{"formula": "Cs2Te3", "sg": "Cmc21", "xc": "r2SCAN+rVV10", "piezoelectric d coefficient for hydrostatic loading [pC/N]": 20.9, "algebraically smallest principal piezoelectric strain constant under a polar-axis field [pC/N]": -4.6, "largest shear piezoelectric strain constant [pC/N]": 31.2, "maximum thickness-shear mode (TSM) coupling k² [%]": 7.9}
{"formula": "Hf3Ni3Sb4", "sg": "I-43d", "xc": "r²SCAN", "piezoelectric d coefficient for hydrostatic loading [pC/N]": 0.0, "largest shear piezoelectric strain constant [pC/N]": 19.5, "maximum thickness-shear mode (TSM) coupling k² [%]": 6.0}
{"formula": "ordered Ga0.5Al0.5Sb", "sg": "R3m", "xc": "r²SCAN", "piezoelectric d coefficient for hydrostatic loading [pC/N]": 0.0, "algebraically smallest principal piezoelectric strain constant under a polar-axis field [pC/N]": -1.1, "largest shear piezoelectric strain constant [pC/N]": 4.4, "maximum thickness-shear mode (TSM) coupling k² [%]": 0.6}
{"formula": "O5Sc2Ti", "sg": "Amm2", "xc": "r²SCAN", "piezoelectric d coefficient for hydrostatic loading [pC/N]": 2.9, "algebraically smallest principal piezoelectric strain constant under a polar-axis field [pC/N]": -0.37, "largest shear piezoelectric strain constant [pC/N]": 6.7, "maximum thickness-shear mode (TSM) coupling k² [%]": 0.9}
{"formula": "B3 BeS", "xc": "r²SCAN", "piezoelectric d coefficient for hydrostatic loading [pC/N]": 0.0, "largest shear piezoelectric strain constant [pC/N]": 2.7, "maximum thickness-shear mode (TSM) coupling k² [%]": 1.0, "piezoelectric sensing figure of merit of a clamped film [GV/m]": 3.82}
{"formula": "Zn2GeSe4", "sg": "I-4", "xc": "r²SCAN", "piezoelectric d coefficient for hydrostatic loading [pC/N]": 0.0, "largest shear piezoelectric strain constant [pC/N]": 2.8, "maximum thickness-shear mode (TSM) coupling k² [%]": 0.3}
{"formula": "zinc-blende MgS", "xc": "r²SCAN", "piezoelectric d coefficient for hydrostatic loading [pC/N]": 0.0, "largest shear piezoelectric strain constant [pC/N]": 9.4, "maximum thickness-shear mode (TSM) coupling k² [%]": 4.9, "piezoelectric sensing figure of merit of a clamped film [GV/m]": 5.4}
{"formula": "SrMg2Ga2N4", "sg": "Cm", "xc": "r²SCAN", "piezoelectric d coefficient for hydrostatic loading [pC/N]": 1.3, "largest shear piezoelectric strain constant [pC/N]": 10.8, "maximum thickness-shear mode (TSM) coupling k² [%]": 4.1}
{"formula": "MgZn3O4", "sg": "Cm", "xc": "r²SCAN", "piezoelectric d coefficient for hydrostatic loading [pC/N]": 0.8, "largest shear piezoelectric strain constant [pC/N]": 17.8, "maximum thickness-shear mode (TSM) coupling k² [%]": 17.3}
{"formula": "In2S3", "sg": "I41md", "xc": "r2SCAN+rVV10", "piezoelectric d coefficient for hydrostatic loading [pC/N]": 3.2, "algebraically smallest principal piezoelectric strain constant under a polar-axis field [pC/N]": -4.4, "largest shear piezoelectric strain constant [pC/N]": 13.0, "maximum thickness-shear mode (TSM) coupling k² [%]": 3.5}
{"formula": "In2O6Te", "sg": "P321", "xc": "r²SCAN", "piezoelectric d coefficient for hydrostatic loading [pC/N]": 0.0, "largest shear piezoelectric strain constant [pC/N]": 2.5, "maximum thickness-shear mode (TSM) coupling k² [%]": 0.4}
{"formula": "Cd5OS4", "sg": "I-4m2", "xc": "r2SCAN+rVV10", "piezoelectric d coefficient for hydrostatic loading [pC/N]": 0.0, "largest shear piezoelectric strain constant [pC/N]": 22.9, "maximum thickness-shear mode (TSM) coupling k² [%]": 11.61}
{"formula": "BGa7N8", "sg": "Cm", "xc": "r²SCAN", "piezoelectric d coefficient for hydrostatic loading [pC/N]": 0.1, "largest shear piezoelectric strain constant [pC/N]": 3.2, "maximum thickness-shear mode (TSM) coupling k² [%]": 1.6}
{"formula": "GaLa3O6", "sg": "Cmc21", "xc": "r²SCAN", "piezoelectric d coefficient for hydrostatic loading [pC/N]": 1.94, "algebraically smallest principal piezoelectric strain constant under a polar-axis field [pC/N]": -0.9, "largest shear piezoelectric strain constant [pC/N]": 4.9, "maximum thickness-shear mode (TSM) coupling k² [%]": 0.6}
{"formula": "chalcopyrite BeSnAs2", "sg": "I-42d", "xc": "r²SCAN", "piezoelectric d coefficient for hydrostatic loading [pC/N]": 0.0, "largest shear piezoelectric strain constant [pC/N]": 1.3, "maximum thickness-shear mode (TSM) coupling k² [%]": 0.1}
{"formula": "CGa3N3Si", "sg": "Pm", "xc": "r²SCAN", "piezoelectric d coefficient for hydrostatic loading [pC/N]": 0.465, "largest shear piezoelectric strain constant [pC/N]": 3.0, "maximum thickness-shear mode (TSM) coupling k² [%]": 1.5}
{"formula": "O6Ti2Zr", "sg": "P1", "xc": "r²SCAN", "piezoelectric d coefficient for hydrostatic loading [pC/N]": 4.0, "largest shear piezoelectric strain constant [pC/N]": 6.0, "maximum thickness-shear mode (TSM) coupling k² [%]": 0.5}
{"formula": "wurtzite TeZn", "sg": "P63mc", "xc": "r2SCAN+rVV10", "piezoelectric d coefficient for hydrostatic loading [pC/N]": 0.7, "algebraically smallest principal piezoelectric strain constant under a polar-axis field [pC/N]": -0.2, "largest shear piezoelectric strain constant [pC/N]": 0.9, "maximum thickness-shear mode (TSM) coupling k² [%]": 0.0}
{"formula": "wurtzite-stannite Cu2GeS4Zn", "sg": "Pmn21", "xc": "r²SCAN", "piezoelectric d coefficient for hydrostatic loading [pC/N]": 0.3, "algebraically smallest principal piezoelectric strain constant under a polar-axis field [pC/N]": -1.2, "largest shear piezoelectric strain constant [pC/N]": 2.2, "maximum thickness-shear mode (TSM) coupling k² [%]": 0.3}
{"formula": "BeHgS2", "sg": "I-42d", "xc": "r²SCAN", "piezoelectric d coefficient for hydrostatic loading [pC/N]": 0.0, "largest shear piezoelectric strain constant [pC/N]": 8.05, "maximum thickness-shear mode (TSM) coupling k² [%]": 2.5}
{"formula": "YAgTe2", "sg": "P-421m", "xc": "r2SCAN+rVV10", "piezoelectric d coefficient for hydrostatic loading [pC/N]": 0.0, "largest shear piezoelectric strain constant [pC/N]": 14.3, "maximum thickness-shear mode (TSM) coupling k² [%]": 2.1}
{"formula": "Rb2S3", "sg": "Cmc21", "xc": "r2SCAN+rVV10", "piezoelectric d coefficient for hydrostatic loading [pC/N]": 0.8, "algebraically smallest principal piezoelectric strain constant under a polar-axis field [pC/N]": -4.74, "largest shear piezoelectric strain constant [pC/N]": 13.7, "maximum thickness-shear mode (TSM) coupling k² [%]": 1.2}
{"formula": "ErNaO6Ti2", "sg": "Pmc21", "xc": "r2SCAN+rVV10", "piezoelectric d coefficient for hydrostatic loading [pC/N]": 14.6, "algebraically smallest principal piezoelectric strain constant under a polar-axis field [pC/N]": -2.35, "largest shear piezoelectric strain constant [pC/N]": 43.7, "maximum thickness-shear mode (TSM) coupling k² [%]": 26.1}
{"formula": "AgGaMg2Te4", "sg": "I-42m", "xc": "r2SCAN+rVV10", "piezoelectric d coefficient for hydrostatic loading [pC/N]": 0.0, "largest shear piezoelectric strain constant [pC/N]": 5.4, "maximum thickness-shear mode (TSM) coupling k² [%]": 0.7, "piezoelectric sensing figure of merit of a clamped film [GV/m]": 1.4}
{"formula": "chalcopyrite As2SiZn", "xc": "r²SCAN", "piezoelectric d coefficient for hydrostatic loading [pC/N]": 0.0, "largest shear piezoelectric strain constant [pC/N]": 2.56, "maximum thickness-shear mode (TSM) coupling k² [%]": 0.2}
{"formula": "sodalite-type Al6Ca4O13", "xc": "r²SCAN", "piezoelectric d coefficient for hydrostatic loading [pC/N]": 0.0, "largest shear piezoelectric strain constant [pC/N]": 8.6, "maximum thickness-shear mode (TSM) coupling k² [%]": 4.9}
{"formula": "Bi24O41V2", "sg": "P222", "xc": "r²SCAN", "piezoelectric d coefficient for hydrostatic loading [pC/N]": 0.0, "largest shear piezoelectric strain constant [pC/N]": 51.4, "maximum thickness-shear mode (TSM) coupling k² [%]": 3.7}
{"formula": "AlCNSi", "sg": "Pmn21", "xc": "r²SCAN", "piezoelectric d coefficient for hydrostatic loading [pC/N]": 0.193, "algebraically smallest principal piezoelectric strain constant under a polar-axis field [pC/N]": -1.2, "largest shear piezoelectric strain constant [pC/N]": 2.9, "maximum thickness-shear mode (TSM) coupling k² [%]": 1.7}
{"formula": "LiNbO3-type O3SnZn", "sg": "R3c", "xc": "r²SCAN", "piezoelectric d coefficient for hydrostatic loading [pC/N]": 3.83, "algebraically smallest principal piezoelectric strain constant under a polar-axis field [pC/N]": 0.4, "largest shear piezoelectric strain constant [pC/N]": 5.9, "maximum thickness-shear mode (TSM) coupling k² [%]": 2.4}
{"formula": "CdAlAsSe", "sg": "R3m", "xc": "r²SCAN", "piezoelectric d coefficient for hydrostatic loading [pC/N]": 0.7, "algebraically smallest principal piezoelectric strain constant under a polar-axis field [pC/N]": -0.63, "largest shear piezoelectric strain constant [pC/N]": 2.4, "maximum thickness-shear mode (TSM) coupling k² [%]": 0.2}
{"formula": "ordered MgTe0.75S0.25", "sg": "Pmm2", "xc": "r2SCAN+rVV10", "piezoelectric d coefficient for hydrostatic loading [pC/N]": 0.1, "algebraically smallest principal piezoelectric strain constant under a polar-axis field [pC/N]": -4.0, "largest shear piezoelectric strain constant [pC/N]": 8.9, "maximum thickness-shear mode (TSM) coupling k² [%]": 2.5}
{"formula": "Ga2MgN4Sn", "sg": "Pmn21", "xc": "r²SCAN", "piezoelectric d coefficient for hydrostatic loading [pC/N]": 0.3, "algebraically smallest principal piezoelectric strain constant under a polar-axis field [pC/N]": -2.6, "largest shear piezoelectric strain constant [pC/N]": 7.0, "maximum thickness-shear mode (TSM) coupling k² [%]": 4.9}